Within r2SCAN, rhombohedral CaLa2SnO6 (space group R-3, #148) is found to have an average second-order on-site IFC of Ca atoms of 184 N/m, an average second-order on-site IFC of La atoms of 177 N/m, an average second-order on-site IFC of Sn atoms of 441 N/m and an average second-order on-site IFC of O atoms of 159 N/m.

orthorhombic TbCuB5O10 (space group Ibam, #72) was studied in r2SCAN, where its average second-order on-site IFC of Tb atoms equals 244 N/m, its average second-order on-site IFC of Cu atoms equals 216 N/m, its average second-order on-site IFC of B atoms equals 601 N/m and its average second-order on-site IFC of O atoms equals 403 N/m.